With PBEsol, we obtain for YCoGa5 (P4/mmm, #123) a density of states within about 0.4 eV of the Fermi level of 0.338 states/eV per atom.
Calculations on lead replacing gallium in Ti4Ru5Ga (P4/mmm, #123) (1 out of 4) with HSE06 yield a density of states within about 0.4 eV of the Fermi level of 0.155 states/eV per atom.
With optB86b-vdW, we obtain for PdSi2P3 (Imm2) a density of states within about 0.4 eV of the Fermi level of 0.153 states/eV per atom.
Calculations on HfTa2Nb2C5 (C2/m, #12) with SG4 yield a density of states within about 0.4 eV of the Fermi level of 0.317 states/eV per atom.
Calculations on iridium replacing palladium in TiPd2 (I4/mmm, #139) (1 out of 18) with PBEsol yield a density of states within about 0.4 eV of the Fermi level of 0.676 states/eV per atom.
With r2SCAN, we obtain for zinc replacing copper (site 2 of 2) in famatinite Cu3SbS4 (1 out of 12) a density of states within about 0.4 eV of the Fermi level of 0.279 states/eV per atom.
With rVV10, we obtain for Ta2WSnS8 (P1, #1) a density of states within about 0.4 eV of the Fermi level of 0.381 states/eV per atom.
Calculations on N substituting for O (next to 2 V and 1 W) in WVO4 (I41md) (4.17% N) with r2SCAN yield a density of states within about 0.4 eV of the Fermi level of 0.346 states/eV per atom.
Calculations on copper replacing cobalt (next to 4 B, 2 Co and 9 Fe) in Fe3Co4NiB4 (Amm2, #38) (1 out of 12) with mBEEF yield a density of states within about 0.4 eV of the Fermi level of 0.529 states/eV per atom, a spin polarisation near the Fermi level of -50.18 %, a net spin moment of the cell of 36.23 μB and a largest spin moment on one atom of 2.550 μB.
With OFR2, we obtain for Hf2S (P63/mmc, #194) a density of states within about 0.4 eV of the Fermi level of 0.483 states/eV per atom.
Calculations on a neutral Zn vacancy in Mg2YPd4Zn (R-3m) (32-atom cell) with MS-B86bl yield a density of states within about 0.4 eV of the Fermi level of 0.422 states/eV per atom.
With OFR2, we obtain for Ba3Fe2PbO9 (P-3m1, #164) a density of states within about 0.4 eV of the Fermi level of 0.184 states/eV per atom, a spin polarisation near the Fermi level of 9.18 % and a largest spin moment on one atom of 3.159 μB.
With GAM, we obtain for Hf5Fe2Au (I4/mcm, #140) a density of states within about 0.4 eV of the Fermi level of 0.936 states/eV per atom.
Calculations on a neutral indium antisite on the palladium site (next to 4 In and 8 Pd) in Pd5AuIn2 (I4/mmm, #139) (32 atoms/cell) with PBEsol (remark: doubtful) yield a density of states within about 0.4 eV of the Fermi level of 0.315 states/eV per atom.
Calculations on zinc replacing palladium (site 2 of 2) in α-NbPd3 (1 out of 27) with r2SCAN yield a density of states within about 0.4 eV of the Fermi level of 0.499 states/eV per atom.
Calculations on TiAlN2 (I-42d, #122) with PBEsol yield a density of states within about 0.4 eV of the Fermi level of 0.526 states/eV per atom.
With HSE06, we obtain for CaRh2Ge2 (I4/mmm) a density of states within about 0.4 eV of the Fermi level of 0.251 states/eV per atom.
Calculations on Sc6Te3SeS2 (C2/m, #12) with HSE12s yield a density of states within about 0.4 eV of the Fermi level of 0.365 states/eV per atom.
Calculations on the neutral hydrogen interstitial in Hf6CN2 (P-31m, #162) (27 atoms/cell) with PBEsol yield a density of states within about 0.4 eV of the Fermi level of 0.652 states/eV per atom.
Calculations on ZrTi2PdO (I4/mcm, #140) with PBEsol yield a density of states within about 0.4 eV of the Fermi level of 0.803 states/eV per atom.
Calculations on Pt11In5 (P2/m) with WC yield a density of states within about 0.4 eV of the Fermi level of 0.443 states/eV per atom.
Calculations on Ca2AgZn3Sn4 (C222, #21) with HSE06 yield a density of states within about 0.4 eV of the Fermi level of 0.205 states/eV per atom.
With HSE06, we obtain for a neutral arsenic self-interstitial in Y2ScAs2 (P4/mbm, #127) (30 atoms/cell) a density of states within about 0.4 eV of the Fermi level of 0.478 states/eV per atom.
With HSE06, we obtain for Ti2Nb6GaB7 (Cm) (far pair) a density of states within about 0.4 eV of the Fermi level of 0.229 states/eV per atom.